Simulation summary

[r2SCAN on HSE06 geometries] 3C-SiC, Au_{Si}, 3C polytype, charge -1, spin 1, about C3v symmetry, nucleus: C with 4 Si at 1.87 to 1.89 Å, 4.82 Å from the atom with the most spin, mean of 3 alike (remark: the ground state is unsure): net spin within the atom's Voronoi cell = 0.019 electrons
[DFT-HSE06] HfO2 in Pca2_1, nearest-neighbor N_{O}–Zr_{Hf} pair, charge 0, spin 1/2, on the O site with 3 Hf at a mean 2.10 Å, about C1 symmetry, nucleus: Hf with 6 O at 2.04 to 2.26 Å and 1 N at 2.18 Å, 2.18 Å from the atom with the most spin (remark: the electron may be partly the host's own): net spin within the atom's Voronoi cell = -0.006 electrons, net s-electron spin within the atom's projector augmented-wave sphere = -0.001 electrons, Nd↑ − Nd↓ in the atom's PAW sphere = -0.008 electrons